## C8H7CdFO6 (space group #2)
r2SCAN+rVV10 shifted to the HSE06 gap results
E_onset (direct absorption, α = 1/μm): 4.68 eV
theoretical onset energy in excess of the band gap E_g: 0.06 eV
E_onset (direct absorption, α = 10/μm): 4.70 eV
absorption coefficient at 589 nm from direct transitions: 0.00 per μm
ideal solar conversion efficiency of a 0.5 micron thick PV cell without phonon-assisted absorption: 0.0 %

## C11H11N3O6S (space group #9)
r2SCAN+rVV10 shifted to the HSE06 gap results
E_onset (direct absorption, α = 1/μm): 2.84 eV
theoretical onset energy in excess of the band gap E_g: 0.01 eV
E_onset (direct absorption, α = 10/μm): 3.56 eV
absorption coefficient at 589 nm from direct transitions: 0.00 per μm
ideal solar conversion efficiency of a 0.5 micron thick PV cell without phonon-assisted absorption: 3.3 %

## SrSnO3 (space group P4/mbm)
r2SCAN shifted to the HSE06 gap results
E_onset (direct absorption, α = 1/μm): 3.88 eV
theoretical onset energy in excess of the band gap E_g: 0.53 eV
E_onset (direct absorption, α = 10/μm): 4.72 eV
absorption coefficient at 589 nm from direct transitions: 0.00 per μm
ideal solar conversion efficiency of a 0.5 micron thick PV cell without phonon-assisted absorption: 0.1 %

## K3MoF7 (space group #8)
r2SCAN+U shifted to the HSE06 gap results
E_onset (direct absorption, α = 1/μm): 5.18 eV
theoretical onset energy in excess of the band gap E_g: 1.30 eV
E_onset (direct absorption, α = 10/μm): 7.23 eV
absorption coefficient at 589 nm from direct transitions: 0.00 per μm
ideal solar conversion efficiency of a 0.5 micron thick PV cell without phonon-assisted absorption: 0.0 %

## CaBO2(OH) (space group #14)
r2SCAN shifted to the HSE06 gap results
E_onset (direct absorption, α = 1/μm): 7.40 eV
theoretical onset energy in excess of the band gap E_g: 0.56 eV
E_onset (direct absorption, α = 10/μm): 8.33 eV
absorption coefficient at 589 nm from direct transitions: 0.00 per μm
ideal solar conversion efficiency of a 0.5 micron thick PV cell without phonon-assisted absorption: 0.0 %

## C8H8N2O (space group #2)
r2SCAN+rVV10 shifted to the HSE06 gap results
E_onset (direct absorption, α = 1/μm): 3.67 eV
theoretical onset energy in excess of the band gap E_g: 0.24 eV
E_onset (direct absorption, α = 10/μm): 3.81 eV
absorption coefficient at 589 nm from direct transitions: 0.00 per μm
ideal solar conversion efficiency of a 0.5 micron thick PV cell without phonon-assisted absorption: 0.6 %

## CuZn2Ta2O8 (space group #15)
r2SCAN shifted to the HSE06 gap results
E_onset (direct absorption, α = 1/μm): 3.41 eV
theoretical onset energy in excess of the band gap E_g: 0.03 eV
E_onset (direct absorption, α = 10/μm): 4.82 eV
absorption coefficient at 589 nm from direct transitions: 0.00 per μm
ideal solar conversion efficiency of a 0.5 micron thick PV cell without phonon-assisted absorption: 1.3 %

## TlCoInF6 (space group #12)
r2SCAN+U shifted to the HSE06 gap results
E_onset (direct absorption, α = 1/μm): 4.17 eV
theoretical onset energy in excess of the band gap E_g: 0.30 eV
E_onset (direct absorption, α = 10/μm): 6.30 eV
absorption coefficient at 589 nm from direct transitions: 0.00 per μm
ideal solar conversion efficiency of a 0.5 micron thick PV cell without phonon-assisted absorption: 0.0 %

## KAg2YF6 (space group R3)
r2SCAN shifted to the HSE06 gap results
E_onset (direct absorption, α = 1/μm): 4.99 eV
theoretical onset energy in excess of the band gap E_g: 0.73 eV
E_onset (direct absorption, α = 10/μm): 7.71 eV
absorption coefficient at 589 nm from direct transitions: 0.00 per μm
ideal solar conversion efficiency of a 0.5 micron thick PV cell without phonon-assisted absorption: 0.0 %

## K3LiMg2Cl8 (space group #164)
r2SCAN+rVV10 shifted to the HSE06 gap results
E_onset (direct absorption, α = 1/μm): 6.52 eV
theoretical onset energy in excess of the band gap E_g: 0.21 eV
E_onset (direct absorption, α = 10/μm): 7.29 eV
absorption coefficient at 589 nm from direct transitions: 0.00 per μm
ideal solar conversion efficiency of a 0.5 micron thick PV cell without phonon-assisted absorption: 0.0 %

## C14H14N2O6Sn (space group #15)
r2SCAN+rVV10 shifted to the HSE06 gap results
E_onset (direct absorption, α = 1/μm): 4.24 eV
theoretical onset energy in excess of the band gap E_g: 0.03 eV
E_onset (direct absorption, α = 10/μm): 4.27 eV
absorption coefficient at 589 nm from direct transitions: 0.00 per μm
ideal solar conversion efficiency of a 0.5 micron thick PV cell without phonon-assisted absorption: 0.0 %

## hexagonal perovskite Ba3MgSb2O9
r2SCAN shifted to the HSE06 gap results
E_onset (direct absorption, α = 1/μm): 5.21 eV
theoretical onset energy in excess of the band gap E_g: 0.39 eV
E_onset (direct absorption, α = 10/μm): 5.90 eV
absorption coefficient at 589 nm from direct transitions: 0.00 per μm
ideal solar conversion efficiency of a 0.5 micron thick PV cell without phonon-assisted absorption: 0.0 %